Simulation summary

Ca3Ir (Pnma), (010) surface, slab: large by learned potential, on a structure that it relaxed and DFT didn't => ML-potential ΔE_ads(OH) on the ML-relaxed, not DFT-relaxed, structure -2.32 eV, ML-potential ΔE_ads(OOH) on the ML-relaxed, not DFT-relaxed, structure 1.30 eV, E_ads(OH) − E_ads(OOH) (MLIP energies, MLIP-relaxed geometry, no DFT relaxation) -3.616 eV
Ge4S3Se (P-1) by the study of doping limits (r²SCAN+rVV10, against HSE06's band edges) => depth of the n-type pinning level below the bottom of the conduction band 0.69 eV, Fermi-level limit for hole doping, measured upward from the top of the valence band -0.29 eV
MgS3Zn2 (Fdd2) by r²SCAN+rVV10 => mean atomic volume 20.4 Å3/atom
Cu3Ta4 (P6/mmm), (20-21) facet by r2SCAN meta-GGA => work function 4.14 eV
beta-NaFeO2-type cadmium germanium nitride by derived from HSE06, and from the study of doping limits (r²SCAN, against HSE06's band edges) => width of the Fermi-level window between the doping limits 1.98 eV
LiNi3O4 (C2/m), (100) facet by r²SCAN+U+rVV10 => surface energy per unit area 2.29 J m-2
Na2Ga4O7 (P-31m), (10-10) surface by r²SCAN+rVV10 => surface energy per unit area 1.15 J m-2
As4Tb5Te (Immm) by r2SCAN meta-GGA (remark: 4f moments left out) => net magnetic moment μ 0.00 μB per atom